Computed values

According to HSE06 hybrid DFT, the neutral zirconium self-interstitial in tetragonal Al5Sc2Zr (space group I4/mmm) (32 atoms per supercell) has a density of states within about 0.4 eV of the Fermi level of 0.446 states/eV per atom.
At the DFT (PBEsol) level, a neutral indium antisite on the tantalum site in cubic Fe4InTa (space group F-43m) (24 atoms per supercell) shows a density of states within about 0.4 eV of the Fermi level of 0.822 states/eV per atom, a spin polarisation near the Fermi level of -9.70 %, a net spin moment of the cell of 26.91 μB and a largest spin moment on one atom of 1.842 μB.
According to TPSS, antimony at the silicon position (site 2 of 5) in tetragonal ordered W0.6Mo0.4Si2 (space group I4/mmm) (10% Sb-doped) has a density of states within about 0.4 eV of the Fermi level of 0.220 states/eV per atom.
At the r2SCAN meta-GGA level, Pb substituting for Si in Nb5Si3 (space group P63/mcm) (1 in 12) (remark: doubtful: the average over energy may be far from the value at the Fermi level itself, and can even change the other way) shows a density of states within about 0.4 eV of the Fermi level of 0.549 states/eV per atom.
According to HSE06 hybrid DFT, tetragonal Ir2VW (space group P4/mmm) has a density of states within about 0.4 eV of the Fermi level of 0.582 states/eV per atom.
At the LAK level, hafnium at the aluminum position in B2 AlRu (sublattice concentration 1/16) shows a density of states within about 0.4 eV of the Fermi level of 0.712 states/eV per atom.
At the optB88-vdW level, a neutral palladium antisite on the silver site in tetragonal AgLa2P4Pd3 (space group P-4m2) (40 atoms per supercell) shows a density of states within about 0.4 eV of the Fermi level of 0.329 states/eV per atom.
According to AM05, molybdenum at the hafnium position in orthorhombic HfNb2P (space group Cmcm) (sublattice concentration 1/6) has a density of states within about 0.4 eV of the Fermi level of 0.515 states/eV per atom.
At the DFT (PBEsol) level, Ni substituting for Ir in IrRh2Zn (space group I4/mmm) (1 in 8) shows a density of states within about 0.4 eV of the Fermi level of 0.860 states/eV per atom.
According to r2SCAN+SOC, rhenium at the indium position in cubic In2Pt (space group Fm-3m) (sublattice concentration 1/16) has a density of states within about 0.4 eV of the Fermi level of 0.448 states/eV per atom.
At the r2SCAN+D3(BJ) level, oxygen at the carbon position (next to 3 Ti and 3 V) in monoclinic C2N2Ti5V3 (space group Cm) (sublattice concentration 1/4) shows a density of states within about 0.4 eV of the Fermi level of 0.601 states/eV per atom.
At the rVV10 level, Ta3NbMoS10 (space group Cm) (remark: doubtful: the average over energy may be far from the value at the Fermi level itself, and can even change the other way) shows a density of states within about 0.4 eV of the Fermi level of 0.551 states/eV per atom.
According to DFT (PBEsol), a sheet of Ni2TaTe3 has a density of states within about 0.4 eV of the Fermi level of 0.540 states/eV per atom.
According to r2SCAN meta-GGA, gallium at the aluminum position (site 1 of 3) in orthorhombic Al4LaSc (space group Pmma) (sublattice concentration 1/16) has a density of states within about 0.4 eV of the Fermi level of 0.510 states/eV per atom.
According to HSE06 hybrid DFT, cubic AlCo4Ta (space group F-43m) has a density of states within about 0.4 eV of the Fermi level of 0.569 states/eV per atom.
At the BLYP level, rock-salt HfN (space group Fm-3m) shows a density of states within about 0.4 eV of the Fermi level of 0.301 states/eV per atom.
According to HSE06 hybrid DFT, a neutral missing fluorine atom in tetragonal FLaPRh (space group P4/nmm) (32 atoms per supercell) has a density of states within about 0.4 eV of the Fermi level of 0.338 states/eV per atom.
At the DFT (PBEsol) level, a neutral nitrogen antisite on the gallium site (site 1 of 6) in monoclinic Ga6N5Sb (space group Pm) (24 atoms per supercell) shows a density of states within about 0.4 eV of the Fermi level of 0.148 states/eV per atom.
At the DFT (PBEsol) level, tin at the aluminum position (5-fold site) in tetragonal Al3AuLa2Zn4 (space group P-4m2) (sublattice concentration 1/12) shows a density of states within about 0.4 eV of the Fermi level of 0.465 states/eV per atom.
According to r2SCAN+rVV10, Mg2Rh2Al (space group P4/mbm) has a density of states within about 0.4 eV of the Fermi level of 0.258 states/eV per atom.
At the r2SCAN meta-GGA level, a neutral indium antisite on the arsenic site in B1 AsIn (32 atoms per supercell) shows a density of states within about 0.4 eV of the Fermi level of 0.422 states/eV per atom.
At the r2SCAN meta-GGA level, a neutral manganese antisite on the zinc site in cubic Mn4TaZn (space group F-43m) (24 atoms per supercell) (remark: doubtful: the cells may be in different spin or electronic states, so their differences needn't come from the stated change) shows a density of states within about 0.4 eV of the Fermi level of 0.713 states/eV per atom, a spin polarisation near the Fermi level of 15.99 % and a net spin moment of the cell of 13.12 μB.
According to HSE06 hybrid DFT, neutral oxygen at an interstitial site in hexagonal Pt2ScSn (space group P63/mmc) (32 atoms per supercell) has a density of states within about 0.4 eV of the Fermi level of 0.300 states/eV per atom.
According to DFT (PBEsol), oxygen at the nitrogen position (site 6 of 7) in rhombohedral Hf5N7VZr (space group R3m) (14.3% O-doped) (remark: not the ground state; doubtful) has a density of states within about 0.4 eV of the Fermi level of 0.422 states/eV per atom.